Simulation summary

r2SCAN meta-GGA predicts that Ti5In2Sn (I4/mmm, tetragonal) has an electronic density of states near the Fermi level (within about 0.4 eV) of 0.961 states/eV per atom.
r2SCAN+SOC predicts that a lead atom occupying a niobium lattice site (Pb_Nb) in niobium(II) oxide (NbO) (Pm-3m, cubic) (1 in every 12 substituted) has an electronic density of states near the Fermi level (within about 0.4 eV) of 0.351 states/eV per atom.
HSE06 hybrid DFT predicts that a chromium atom occupying a platinum lattice site (Cr_Pt) in L10 CoPt (doped with 25% chromium) has an electronic density of states near the Fermi level (within about 0.4 eV) of 0.403 states/eV per atom, a spin polarization near EF of -20.09 %, a total spin magnetic moment of the cell of 13.27 μ_B and a largest on-site spin moment of 3.612 μ_B.
optPBE-vdW predicts that L21 FeCo2Ga has an electronic density of states near the Fermi level (within about 0.4 eV) of 0.501 states/eV per atom, a spin polarization near EF of -13.52 % and a largest on-site spin moment of 2.728 μ_B.
r2SCAN+rVV10+SOC gives a lead atom occupying a gallium lattice site (Pb_Ga) in Ti4GaGeN2 (P-6m2, hexagonal) (1 in every 4 substituted) an electronic density of states near the Fermi level (within about 0.4 eV) of 0.499 states/eV per atom.
r2SCAN+rVV10 predicts that ordered TiSi0.5Ge1.5 (C222, orthorhombic) has an electronic density of states near the Fermi level (within about 0.4 eV) of 0.363 states/eV per atom.
r2SCAN meta-GGA predicts that BaSr2Ca3 (P4/mmm, tetragonal) has an electronic density of states near the Fermi level (within about 0.4 eV) of 1.410 states/eV per atom.
rMS-RPBEl gives a neutral indium monovacancy (V_In) in Ti3InS6 (R-3, rhombohedral) (40-atom host supercell) an electronic density of states near the Fermi level (within about 0.4 eV) of 0.360 states/eV per atom.